Simulation summary

gaseous CF2Cl2, name: dichlorodifluoromethane
functional: ωB97M-V//ωB97X-D3(BJ)
cation energy change on optimisation from the neutral molecule's geometry: -0.51 eV

gaseous PtCp(OH), name: (cyclopentadienyl)(hydroxo)platinum
functional: ωB97M-V//ωB97X-D3(BJ)
cation energy change on optimisation from the neutral molecule's geometry: -0.81 eV
energy of the rearranged anion minimum relative to the vertically formed anion: -0.58 eV

gaseous LiCl, name: lithium chloride
functional: ωB97M-V//ωB97X-D3(BJ)
cation energy change on optimisation from the neutral molecule's geometry: -0.28 eV
energy change of the anion on relaxation from the neutral geometry: -0.04 eV

gaseous SiEt(NMe2)2, name: bis(dimethylamido)(ethyl)silicon
functional: ωB97M-V//ωB97X-D3(BJ)
cation energy change on optimisation from the neutral molecule's geometry: -1.31 eV
energy change of the anion on relaxation from the neutral geometry: -0.74 eV